Computed values

CsRbIn₂Te₄ (space group P4/nbm)
functional: r²SCAN+rVV10
B0: 20 GPa

Al₂N (space group R3m)
functional: DFT (r2SCAN)
density: 2.92 g/cm3
energy of cohesion: 4.99 eV atom⁻¹
D(EF): 0.118 per eV per atom

Na₈Si(SO₄)₆ (space group P-3), (0001) face
functional: band alignment in G0W0 (on r²SCAN's bands)
IP (G0W0, most stable surface): 9.40 eV
E_vac − E_CBM (G_0W_0): -0.08 eV

Cu₂NiMn₃O₈ (space group C2/m)
functional: r²SCAN+U
E_form: -1.5 eV atom⁻¹

MgCd₂ZnSe₄ (space group I-4)
functional: DFT (r2SCAN)
B0: 54 GPa

Ag5Cd3Al4 (space group P-6m2)
functional: DFT (PBEsol)
elastic shear modulus: 35 GPa
Young's modulus: 93 GPa

ZnHfO₃ (space group R3c)
functional: DFT (r2SCAN)
elastic shear modulus: 83 GPa
Young's modulus: 217 GPa

Ba₂LuSi₂O₂S₄F₃ (space group P4/mmm)
functional: DFT (r2SCAN)
cell volume per atom: 23 Å^3/atom

ZrSe₅ (space group Cmcm)
functional: optB86b-vdW
cell volume per atom: 26 Å^3/atom

Lu₂RuAl (space group Fm-3m)
functional: DFT (r2SCAN)
cell volume per atom: 20 Å^3/atom

beta-HfB₂O₅, (011) face
functional: DFT (r2SCAN)
surface energy per unit area: 1.1 J/m^2

Y₂AcS₄ (space group Cmcm), (023) face
functional: DFT (PBEsol)
surface energy per unit area: 0.7 J/m^2

Ga₂Al₄O₉ (space group P-3c1)
functional: an optimally tuned hybrid (PBE-based, with a spin-orbit correction)
theoretical Eg,dir − Eg,fund (OT hybrid functional): 0.06 eV

RaSe₃S₄ (space group P3)
functional: r²SCAN+rVV10
density: 4.26 g/cm3
decomposition energy (negative if stable): 85 meV/atom
energy of cohesion: 3.31 eV atom⁻¹

Y₂Hf₂O₇ pyrochlore
functional: an optimally tuned hybrid with spin-orbit coupling
theoretical band-gap energy: 5.5 eV

Zr5Pt2In4 (space group Cmmm)
functional: DFT (r2SCAN)
theoretical band-gap energy: 0.0 eV